Simulation summary

Q: What does r²SCAN+D3(BJ) give for ordered Cd0.5Zn0.5S0.75Se0.25 (space group P3m1, no. 156)?
A: The calculated Eg^dir is 1.305 eV.

Q: What does GW (G0W0 from PBE) give for antifluorite Li2S (space group Fm-3m) (-1% biaxial strain in the (001) plane)?
A: The calculated Eg^dir is 6.138 eV.